Simulation summary

r2SCAN meta-GGA predicts that Sn$_{2}$Te (Cmcm) has a DOS near E$_{F}$ (about ±0.2 eV) of 0.100 states/eV per atom.